crystal & space group & system & experiment & method & remark & result \\
\hline
ZnAlAsS & R3m & +1% equibiaxial strain in (10-10) & - & DFT-r2SCAN & without LO-TO splitting & highest optical phonon frequency at Γ 400 1/cm \\
AuGeSb & P3m1 & - & - & DFT-HSE06 & - & DOS within ~0.2 eV of E$_F$ 0.377 states/eV per atom; average electron speed at the Fermi level 12.78 10⁵ m/s \\
GaAsO4 & I41/amd & - & - & vdW-DF-cx & - & calculated band gap E$_g$ 0.99 eV \\
ScHf$_2$B$_6$ & P6/mmm & - & - & DFT-HSE06 & doubtful: it includes the strain energy of another functional's geometry & ΔH$_f$ -1.07 eV per atom \\
zinc-blende CdTe & F-43m & +2% biaxial strain in the (111) plane, other dimensions held & - & DFT-PBEsol & - & strain energy 7.300 meV atom⁻¹; average in-plane stress (tensile positive) 1.748 GPa \\
InGa$_5$BSb$_7$ & R3m & - & - & DFT-PBEsol & without LO-TO splitting & highest optical phonon frequency at Γ 537 1/cm \\
CaSnI4 & C2/m & - & - & DFT-HSE06 & - & calculated band gap E$_g$ 2.80 eV \\
Cr$_3$Al & Pm-3n & with the lattice vectors of Cr$_3$Si & - & DFT (LDA) & - & net spin moment 0.00 μB/atom \\
MgSO4 & Cmcm & at 2.5 GPa & - & MVS & - & calculated band gap E$_g$ 7.26 eV \\
Mg$_2$Hg$_2$STe$_3$ & Pmm2 & - & - & MACE-MPA-0 (machine-learned potential) & - & bulk elastic modulus 37 GPa \\
TiV$_2$Ru & F-43m & at 6 GPa & - & AM05 & - & DOS within ~0.2 eV of E$_F$ 1.085 states/eV per atom; average electron speed at the Fermi level 3.968 10⁵ m/s \\
LuSnSbO$_6$ & P312 & - & - & HSE06+BSE & - & refractive index at 589 nm including excitonic effects 2.012 \\
V$_3$W$_5$ & Im-3m & with the lattice vectors of Nb$_3$W$_5$ & - & HISS & - & DOS within ~0.2 eV of E$_F$ 0.684 states/eV per atom \\
Hg4SSe2Te & Pmm2 & - & - & r²SCAN+rVV10 & doubtful: it includes the strain energy of another functional's geometry & ΔH$_f$ -0.19 eV per atom \\
Zn$_2$CdO$_3$ & Immm & - & - & DFT-r2SCAN & - & density ρ 6.442 g/cc; lattice parameter a 2.983 angstrom \\
γ-molybdenum monocarbide & P-6m2 & +1% equibiaxial strain in (10-10) & unstrained MoC (phase not stated): band gap 0 eV (a metal, no gap) & DFT-HSE06 & - & calculated band gap E$_g$ 0.00 eV \\
Ti$_3$Co$_2$Ir$_3$ & P-62m & -2.4% uniaxial deformation along [0001] & - & CHGNet 0.3.0 (machine-learned potential) & - & softest optical mode frequency at q = 0 (negative if unstable) 57.12 1/cm \\
Pd$_2$AgSn & P4/mmm & - & - & DFT-HSE06 & doubtful & average electron speed at the Fermi level 9.311 10⁵ m/s \\
KLaTi$_2$O$_6$ & C2/m & - & - & SevenNet-0 (machine-learned potential) & - & softest optical mode frequency at q = 0 (negative if unstable) 34.74 1/cm \\
ScZrRuCo & F-43m & on the lattice of ScZrRuIr & - & r²SCAN+rVV10 & - & net spin moment 0.13 μB/atom \\
BaPdCuGa & R3m & (0001) plane strained biaxially by +3%, remaining dimensions unchanged & - & DFT-PBEsol & - & DOS within ~0.2 eV of E$_F$ 0.602 states/eV per atom; average electron speed at the Fermi level 5.016 10⁵ m/s; strain energy 21.54 meV atom⁻¹; average in-plane stress (tensile positive) 4.792 GPa \\
PbGeO4 & P21/c & - & - & HISS+SOC & - & calculated band gap E$_g$ 2.30 eV \\
ScHfZr3 & Cm & - & - & DFT-r2SCAN & - & min. Hf–1NN distance 3.180 angstrom; largest Hf–ligand distance in the first coordination shell 3.216 angstrom \\
magnesium germanium nitride & R-3m & - & - & PET-OMAD-S (machine-learned potential) & - & cell volume per atom 9.5 Å³ per atom \\